compound	symmetry	case	theory	remark	result
baddeleyite-type hafnia	-	W interstitial defect (Wᵢ), total spin moment of 1 μB in the +1 charge state and 0 μB in the 0 charge state	HISS	the spin is unsure; such values missed their lab check	energy released on relaxing charge state +1 from the equilibrium geometry of charge state 0 to its own 0.94 eV; HR factor, q = +1, starting at the q = 0 geometry 28; effective vibrational quantum ħΩ at charge +1 along the generalized coordinate Q between charge states +1 and 0 27 meV; energy released on relaxing charge state 0 from the equilibrium geometry of charge state +1 to its own 0.85 eV; HR factor, q = 0, starting at the q = +1 geometry 25; effective vibrational quantum ħΩ at charge 0 along the generalized coordinate Q between charge states +1 and 0 26 meV
β-Si3N4	P63/m	Si on N's site next to interstitial H, on the N site with 3 Si neighbours at a mean 1.74 Å, net spin 1 μB at charge -1 and 0 μB at charge -2, in a metastable form at charge -1	DD-r2SCAN	one charge is never the lowest (negative U); the pair isn't bound at some charges; such values missed their lab check	energy released on relaxing charge state -1 from the equilibrium geometry of charge state -2 to its own 1.13 eV; HR factor, q = -1, starting at the q = -2 geometry 30; effective vibrational quantum ħΩ at charge -1 along the generalized coordinate Q between charge states -1 and -2 32 meV; energy released on relaxing charge state -2 from the equilibrium geometry of charge state -1 to its own 1.46 eV; HR factor, q = -2, starting at the q = -1 geometry 35; effective vibrational quantum ħΩ at charge -2 along the generalized coordinate Q between charge states -1 and -2 38 meV
gallium nitride	-	O–H defect pair (O_N–Hᵢ), total spin moment of 0 μB in the +2 charge state and 1 μB in the +1 charge state, with a metastable structure in the +2 charge state	HISS	one charge is never the lowest (negative U); the pair isn't bound at some charges; such values missed their lab check	energy released on relaxing charge state +2 from the equilibrium geometry of charge state +1 to its own 1.29 eV; HR factor, q = +2, starting at the q = +1 geometry 46; effective vibrational quantum ħΩ at charge +2 along the generalized coordinate Q between charge states +2 and +1 26 meV; effective vibrational quantum ħΩ at charge +1 along the generalized coordinate Q between charge states +2 and +1 28 meV; full width at half maximum of the emission band at 0 K for hole capture at charge +1 0.45 eV
HZO	Pc	oxygen divacancy (VO–VO), on the O site with 2 Hf + 1 Zr neighbours at a mean 2.11 Å and the O site with 2 Hf + 2 Zr neighbours at a mean 2.19 Å, net spin 0 μB at charge -2 and 1 μB at charge -3	HSE	one charge is never the lowest (negative U); such values missed their lab check	energy released on relaxing charge state -2 from the equilibrium geometry of charge state -3 to its own 0.85 eV; HR factor, q = -2, starting at the q = -3 geometry 23; effective vibrational quantum ħΩ at charge -2 along the generalized coordinate Q between charge states -2 and -3 28 meV; energy released on relaxing charge state -3 from the equilibrium geometry of charge state -2 to its own 0.61 eV; HR factor, q = -3, starting at the q = -2 geometry 15; effective vibrational quantum ħΩ at charge -3 along the generalized coordinate Q between charge states -2 and -3 28 meV
alpha-aluminum oxide	-	Ta interstitial defect (Taᵢ), total spin moment of 2 μB in the -1 charge state and 1 μB in the -2 charge state, with a metastable structure in the -2 charge state	HISS	one charge is never the lowest (negative U); the spin is unsure; such values missed their lab check	energy released on relaxing charge state -1 from the equilibrium geometry of charge state -2 to its own 1.18 eV; HR factor, q = -1, starting at the q = -2 geometry 20; effective vibrational quantum ħΩ at charge -1 along the generalized coordinate Q between charge states -1 and -2 48 meV; energy released on relaxing charge state -2 from the equilibrium geometry of charge state -1 to its own 1.16 eV; HR factor, q = -2, starting at the q = -1 geometry 19; effective vibrational quantum ħΩ at charge -2 along the generalized coordinate Q between charge states -1 and -2 49 meV
silicon	-	Sb–Sb defect pair (SbSi–SbSi), total spin moment of 0 μB in the +2 charge state and 1 μB in the +1 charge state	HSE	the pair isn't bound at some charges; depends on the cell's size; such values missed their lab check	energy released on relaxing charge state +2 from the equilibrium geometry of charge state +1 to its own 0.01 eV; HR factor, q = +2, starting at the q = +1 geometry 0.46; effective vibrational quantum ħΩ at charge +2 along the generalized coordinate Q between charge states +2 and +1 26 meV; energy released on relaxing charge state +1 from the equilibrium geometry of charge state +2 to its own 0.01 eV; HR factor, q = +1, starting at the q = +2 geometry 0.44; effective vibrational quantum ħΩ at charge +1 along the generalized coordinate Q between charge states +2 and +1 24 meV
IGZO	P2/m	Mg–N defect pair (MgZn–NO), cations ordered, O site, first shell of 2 Ga + 2 Zn with mean distance 1.99 Å, m_tot = 2 μB at q = +3 and 1 μB at q = +2, metastable (not lowest-energy) state at q = +3	HISS	one charge is never the lowest (negative U); the pair isn't bound at some charges; such values missed their lab check	energy released on relaxing charge state +3 from the equilibrium geometry of charge state +2 to its own 1.55 eV; HR factor, q = +3, starting at the q = +2 geometry 45; effective vibrational quantum ħΩ at charge +3 along the generalized coordinate Q between charge states +3 and +2 31 meV; energy released on relaxing charge state +2 from the equilibrium geometry of charge state +3 to its own 1.70 eV; HR factor, q = +2, starting at the q = +3 geometry 47; effective vibrational quantum ħΩ at charge +2 along the generalized coordinate Q between charge states +3 and +2 33 meV
zincblende silicon carbide	-	Si-site Co (CoSi), total spin moment of 3 μB in the 0 charge state and 4 μB in the -1 charge state, with a metastable structure in the 0 charge state	r²SCAN	a lower electronic state was found; the spin is unsure; such values missed their lab check	energy released on relaxing charge state 0 from the equilibrium geometry of charge state -1 to its own 0.27 eV; HR factor, q = 0, starting at the q = -1 geometry 4.7; effective vibrational quantum ħΩ at charge 0 along the generalized coordinate Q between charge states 0 and -1 47 meV; energy released on relaxing charge state -1 from the equilibrium geometry of charge state 0 to its own 0.37 eV; HR factor, q = -1, starting at the q = 0 geometry 6.3; effective vibrational quantum ħΩ at charge -1 along the generalized coordinate Q between charge states 0 and -1 51 meV
alpha-quartz silica	P3₂21	B–Ge defect pair (BSi–GeSi), total spin moment of 1 μB in the -2 charge state and 0 μB in the -3 charge state, with a metastable structure in the -2 charge state	r²SCAN	it has rearranged away from the named sites; one charge is never the lowest (negative U); the pair isn't bound at some charges; an unsure charge correction; such values missed their lab check	energy released on relaxing charge state -2 from the equilibrium geometry of charge state -3 to its own 1.24 eV; HR factor, q = -2, starting at the q = -3 geometry 30; effective vibrational quantum ħΩ at charge -2 along the generalized coordinate Q between charge states -2 and -3 33 meV; energy released on relaxing charge state -3 from the equilibrium geometry of charge state -2 to its own 1.42 eV; HR factor, q = -3, starting at the q = -2 geometry 34; effective vibrational quantum ħΩ at charge -3 along the generalized coordinate Q between charge states -2 and -3 35 meV
rutile titanium dioxide	-	Ti-site Re (ReTi), total spin moment of 3 μB in the 0 charge state and 4 μB in the -1 charge state	HISS	the spin is unsure; depends on the cell's size; such values missed their lab check	energy released on relaxing charge state 0 from the equilibrium geometry of charge state -1 to its own 1.09 eV; HR factor, q = 0, starting at the q = -1 geometry 16; effective vibrational quantum ħΩ at charge 0 along the generalized coordinate Q between charge states 0 and -1 64 meV; effective vibrational quantum ħΩ at charge -1 along the generalized coordinate Q between charge states 0 and -1 60 meV
magnesium oxide	-	Mg-site Hg (HgMg), total spin moment of 2 μB in the +2 charge state and 1 μB in the +1 charge state	HSE	such values missed their lab check	energy released on relaxing charge state +2 from the equilibrium geometry of charge state +1 to its own 0.94 eV; HR factor, q = +2, starting at the q = +1 geometry 14; effective vibrational quantum ħΩ at charge +2 along the generalized coordinate Q between charge states +2 and +1 57 meV; energy released on relaxing charge state +1 from the equilibrium geometry of charge state +2 to its own 1.06 eV; HR factor, q = +1, starting at the q = +2 geometry 15; effective vibrational quantum ħΩ at charge +1 along the generalized coordinate Q between charge states +2 and +1 61 meV
monoclinic ZrO2	P21/c	C on O's site, on the O site with 3 Zr neighbours at a mean 2.09 Å, net spin 1 μB at charge +3 and 2 μB at charge +2	DD-r2SCAN	it has rearranged away from the named sites; one charge is never the lowest (negative U); the spin is unsure; from an extrapolated curve; such values missed their lab check	energy released on relaxing charge state +2 from the equilibrium geometry of charge state +3 to its own 3.73 eV
wurtzite AlN	P63mc	O on N's site, net spin 0 μB at charge +1 and 1 μB at charge 0	HSE	one charge is never the lowest (negative U); from an extrapolated curve; such values missed their lab check	energy released on relaxing charge state 0 from the equilibrium geometry of charge state +1 to its own 1.11 eV; HR factor, q = 0, starting at the q = +1 geometry 20
gallium arsenide	-	Ga-site Cu (CuGa), total spin moment of 2 μB in the 0 charge state and 1 μB in the -1 charge state	HSE	such values missed their lab check	energy released on relaxing charge state 0 from the equilibrium geometry of charge state -1 to its own 0.07 eV; HR factor, q = 0, starting at the q = -1 geometry 4.7; effective vibrational quantum ħΩ at charge 0 along the generalized coordinate Q between charge states 0 and -1 12 meV; energy released on relaxing charge state -1 from the equilibrium geometry of charge state 0 to its own 0.08 eV; HR factor, q = -1, starting at the q = 0 geometry 5.4; effective vibrational quantum ħΩ at charge -1 along the generalized coordinate Q between charge states 0 and -1 13 meV
beta-Ga2O3	C2/m	Sn on Ga's site next to a vacancy of O, on the Ga site with 4 O neighbours at a mean 1.84 Å and the O site with 3 Ga neighbours at a mean 1.91 Å, net spin 1 μB at charge +2 and 0 μB at charge +1, in a metastable form at charge +2	HISS	one charge is never the lowest (negative U); the pair isn't bound at some charges; such values missed their lab check	energy released on relaxing charge state +2 from the equilibrium geometry of charge state +1 to its own 1.09 eV; HR factor, q = +2, starting at the q = +1 geometry 37; effective vibrational quantum ħΩ at charge +2 along the generalized coordinate Q between charge states +2 and +1 23 meV; energy released on relaxing charge state +1 from the equilibrium geometry of charge state +2 to its own 1.18 eV; HR factor, q = +1, starting at the q = +2 geometry 38; effective vibrational quantum ħΩ at charge +1 along the generalized coordinate Q between charge states +2 and +1 26 meV
cubic diamond (carbon)	-	N–H defect pair (N_C–Hᵢ), total spin moment of 1 μB in the +1 charge state and 0 μB in the 0 charge state	DD-r2SCAN	such values missed their lab check	energy released on relaxing charge state +1 from the equilibrium geometry of charge state 0 to its own 0.50 eV; HR factor, q = +1, starting at the q = 0 geometry 3.8; effective vibrational quantum ħΩ at charge +1 along the generalized coordinate Q between charge states +1 and 0 131 meV; energy released on relaxing charge state 0 from the equilibrium geometry of charge state +1 to its own 0.74 eV; HR factor, q = 0, starting at the q = +1 geometry 5.2; effective vibrational quantum ħΩ at charge 0 along the generalized coordinate Q between charge states +1 and 0 142 meV